DFT results

Calculations on the reaction Al* + 3 F* + CH3COOH(g) → Al vacancy + AlF2(CH3COO)(g) + HF(g) at a top Al atom (originally bonded to 3 O and 3 F) on fluorinated α-Al2O3(0001), with 15.3 F per nm² (1.37 nm² cell) with ωB97M-V//r2SCAN+rVV10 (remark: r2SCAN+rVV10 missed its lab check on which materials etch) yield an overall reaction energy per atom removed of 4.19 eV.